First-principles data

When NbW2MoS8 [P3m1] ((0001) in-plane biaxial strain of -2%) is calculated with PBE+D3(BJ), the out-of-plane strain normal to (0001) is 0.614 %.
When Co3Cu4Pt [P3m1] (+2.4% biaxial strain in the (0001) plane) is calculated with PBEsol, the out-of-plane strain normal to (0001) is -1.725 %.
When TaWS2Se2 [P3m1] ((0001) in-plane biaxial strain of +3%) is calculated with PBE+D3(BJ), the out-of-plane strain normal to (0001) is -0.827 %.
When Li2ZrTeO6 [R3] ((0001) in-plane biaxial strain of +1.6%) is calculated with PBE, the out-of-plane strain normal to (0001) is -1.162 %.
We ran PBE+D3(BJ) on Bi3Te2Se [P3m1] ((0001) in-plane biaxial strain of +0.5%) and found that its out-of-plane strain normal to (0001) is -0.577 %.
When wurtzite indium arsenide [P63mc] ((0001) in-plane biaxial strain of -3%) is calculated with PBE, the out-of-plane strain normal to (0001) is 1.638 %.
When ScSbSeTe2 [R3m] ((0001) in-plane biaxial strain of -1%) is calculated with PBE+D3(BJ), the out-of-plane strain normal to (0001) is 0.753 %.
We ran r²SCAN+D3(BJ) on MoSeTe [P-6m2] ((0001) in-plane biaxial strain of -3%) and found that its out-of-plane strain normal to (0001) is 1.421 %.
We ran LDA on Hf3Nb2C5 [R-3m] ((0001) in-plane biaxial strain of +1.6%) and found that its out-of-plane strain normal to (0001) is -0.964 %.
When CuPt-ordered InGaSb2 ((0001) in-plane biaxial strain of -1.6%) is calculated with PBE, the out-of-plane strain normal to (0001) is 0.832 %.
When Li4PCl [R-3m] ((0001) in-plane biaxial strain of -3%) is calculated with PBEsol, the out-of-plane strain normal to (0001) is 1.187 %.
We ran PBE+D3(BJ) on β-GaSe [P63/mmc] (-2.25% biaxial strain in the (0001) plane) and found that its out-of-plane strain normal to (0001) is 1.172 %.
When BiCoO3 [R3c] (-2% biaxial strain in the (0001) plane) is calculated with PBEsol, the out-of-plane strain normal to (0001) is 2.325 %.
We ran r2SCAN on Zr2AlC MAX phase ((0001) in-plane biaxial strain of -3%) and found that its out-of-plane strain normal to (0001) is 1.715 %.
We ran PBE on Zr2MoRh3 [R-3m] ((0001) in-plane biaxial strain of -3%) and found that its out-of-plane strain normal to (0001) is 2.538 %.
When Sr2Ag5Zn5 [P6mm] (+1.5% biaxial strain in the (0001) plane) is calculated with PBE, the out-of-plane strain normal to (0001) is -1.176 %.
We ran PBE+D3(BJ) on TiSnS4 [P-3m1] (-0.8% biaxial strain in the (0001) plane) and found that its out-of-plane strain normal to (0001) is 0.497 %.
When δ-molybdenum mononitride [P63mc] ((0001) in-plane biaxial strain of -1.5%) is calculated with r2SCAN, the out-of-plane strain normal to (0001) is 0.915 %.
We ran PBEsol on Ba3FeN3 [P63/m] ((0001) in-plane biaxial strain of -4.5%) and found that its out-of-plane strain normal to (0001) is 3.174 %.
When HgZnSe2 [R3m] ((0001) in-plane biaxial strain of -2%) is calculated with PBEsol, the out-of-plane strain normal to (0001) is 1.624 %.
We ran PBE on Mn3IrAl3Sn [P-6m2] ((0001) in-plane biaxial strain of -2.4%) and found that its out-of-plane strain normal to (0001) is 1.497 %.
We ran PBEsol on C14 TiMn2 ((0001) in-plane biaxial strain of +1%) and found that its out-of-plane strain normal to (0001) is -0.950 %.
When zinc sulfide [P3m1] ((0001) in-plane biaxial strain of -3.6%) is calculated with r2SCAN, the out-of-plane strain normal to (0001) is 2.329 %.
We ran r2SCAN on Ti3Ta2Nb3C4 [P3m1] ((0001) in-plane biaxial strain of +2.4%) and found that its out-of-plane strain normal to (0001) is -1.061 %.
When WSiC2 [P3m1] (-2% biaxial strain in the (0001) plane) is calculated with PBE, the out-of-plane strain normal to (0001) is 1.025 %.
We ran PBE on ScVC2 [R-3m] ((0001) in-plane biaxial strain of +1.5%) and found that its out-of-plane strain normal to (0001) is -0.999 %.
When Cd2HgS3 [P3m1] (+2% biaxial strain in the (0001) plane) is calculated with PBE, the out-of-plane strain normal to (0001) is -1.629 %.
When Al2NP [R3m] ((0001) in-plane biaxial strain of -0.75%) is calculated with PBE, the out-of-plane strain normal to (0001) is 0.325 %.
We ran PBEsol on InAlSn2O6 [R3] ((0001) in-plane biaxial strain of -0.5%) and found that its out-of-plane strain normal to (0001) is 0.532 %.
We ran r2SCAN on HfRhGe [P-62m] ((0001) in-plane biaxial strain of -2%) and found that its out-of-plane strain normal to (0001) is 2.212 %.
We ran PBEsol on SrZrPt2Bi2 [R3m] ((0001) in-plane biaxial strain of +0.75%) and found that its out-of-plane strain normal to (0001) is -0.891 %.
When TiSiC2 [P3m1] (+2% biaxial strain in the (0001) plane) is calculated with PBEsol, the out-of-plane strain normal to (0001) is -1.290 %.